Within PBEsol, ordered Hf0.5Zr0.5O2 in R-3m, #166 is found to have an electron effective mass m* of 0.84 m_e.
SnGeSi2O8 in Cmm2, #35 ((001)-plane biaxial strain: -2%) was studied in PBEsol, where its electron effective mass m* equals 0.33 m_e.
Within PBE+D3(BJ), boron phosphate (BPO4) in I222, #23 (+3% uniaxial strain parallel to [100]) is found to have an electron effective mass m* of 0.59 m_e.
Within LDA, cubic perovskite strontium zirconium oxide is found to have an electron effective mass m* of 0.48 m_e.